When a 2D form of Sc2Se2Te (both in-plane lattice constants changed by +2.4%) is calculated with MACE-MPA-0+D3(BJ) (machine-learned potential), the lowest optical phonon at the zone centre (negative if imaginary) is 56.65 cm⁻¹.
We ran PBEsol on PdPt2 (P-3m1) (on the lattice of PdNi2) and found that its lowest optical phonon at the zone centre (negative if imaginary) is 121.6 cm⁻¹.
We ran PBEsol on a 2D form of BiSbTe3 (both in-plane lattice constants changed by -3%) and found that its lowest optical phonon at the zone centre (negative if imaginary) is 43.03 cm⁻¹.
When YGa2N3 (Immm) is calculated with MACE-MPA-0 (machine-learned potential), the lowest optical phonon at the zone centre (negative if imaginary) is -259.3 cm⁻¹.
When NbTi3O8 (Pmm2) is calculated with MACE-MPA-0 (machine-learned potential), the lowest optical phonon at the zone centre (negative if imaginary) is 28.08 cm⁻¹.
When Ba2GaTaO6 (P4/mmm) (biaxially strained by -1.2% in the (100) plane) is calculated with MACE-MPA-0 (machine-learned potential), the lowest optical phonon at the zone centre (negative if imaginary) is 51.57 cm⁻¹.
We ran PBE on lanthanum yttrium oxide (LaYO3) (P3m1) (biaxially strained by -2.4% in the (11-20) plane) and found that its lowest optical phonon at the zone centre (negative if imaginary) is 118.7 cm⁻¹, its mean electronic relative permittivity is 4.652 and its long-wavelength refractive index (mean over directions) is 2.157.
Experiment gives GaN (P63mc) an electronic permittivity of 5.3 and a refractive index of 2.29 (300 K, infrared). When wurtzite GaN (P63mc) is calculated with PBE, the lowest optical phonon at the zone centre (negative if imaginary) is 137.6 cm⁻¹, the mean electronic relative permittivity is 5.991 and the long-wavelength refractive index (mean over directions) is 2.448.
Measurements on AlN (P63mc) find an electronic permittivity of 4.6 and a refractive index of 2.19 (at 589 nm). When aluminum nitride (AlN) is calculated with PBE, the lowest optical phonon at the zone centre (negative if imaginary) is 237.4 cm⁻¹, the mean electronic relative permittivity is 4.543, the long-wavelength refractive index (mean over directions) is 2.131 and the birefringence (extraordinary less ordinary index) is 0.052.
We ran MACE-MPA-0 (machine-learned potential) on B2NP (P3m1) (+1% uniaxial deformation along [1-100], cell otherwise fixed) and found that its lowest optical phonon at the zone centre (negative if imaginary) is 269.2 cm⁻¹.
When anatase (titanium dioxide) (-2% strain applied along the [001] axis) is calculated with PET-OMAD-S (machine-learned potential), the lowest optical phonon at the zone centre (negative if imaginary) is 120.1 cm⁻¹.
When cubic Laves phase Au2Pb (biaxially strained by +1% in the (001) plane) is calculated with EAM (force field), the lowest optical phonon at the zone centre (negative if imaginary) is 43.14 cm⁻¹.